Simulation summary

| Formula | Space group | Case | Functional | Mean outward NN displacement Δr around the defect [Å] | max. displacement of host atoms [Å] |
|---|---|---|---|---|---|
| δ-WN | P-6m2, No. 187 | neutral tungsten vacancy (V(W)), 36-atom cell | PBEsol | 0.043 | 0.145 |
| Mg2GeSiN4 | P21 | neutral Mg vacancy (site 2 of 2), 32-atom cell | PBEsol | 0.152 | 0.229 |
| KAgBr2 | P-3m1, No. 164 | neutral silver vacancy (V(Ag)), 36-atom cell | PBEsol | 0.165 | 0.253 |
| InFeO3 | P6_3/mmc, No. 194 | neutral oxygen vacancy (V(O)) (3-fold site), 30-atom cell | LDA | 0.220 | 0.220 |
| Zr5CN4 | R-3m, No. 166 | neutral zirconium vacancy (V(Zr)) (site 1 of 3), 30-atom cell | PBEsol | 0.108 | 0.118 |
| Hf3CN2 | C2/m | neutral Hf vacancy (site 2 of 2), 30-atom cell | r2SCAN | 0.113 | 0.138 |
| Ga2Al2PSb3 | P-4m2, No. 115 | neutral antimony vacancy (V(Sb)) (next to 2 Al and 2 Ga), 32-atom cell | PBEsol | -0.315 | 0.531 |
| wurtzite MgO | P6_3mc, No. 186 | neutral magnesium vacancy (V(Mg)), 36-atom cell | r2SCAN | 0.212 | 0.254 |